DFT results

We ran r2SCAN on an O atom (bonded to 3 In and 1 Zn at 1.98 to 2.16 Å) in amorphous InGaZnO4 (defect-free, quenched sample 1) (remark: such values missed their lab check; a learned potential made the glass) and found that its quadrupole coupling C_Q of ¹⁷O is -2.24 MHz and its field-gradient asymmetry η is 0.87.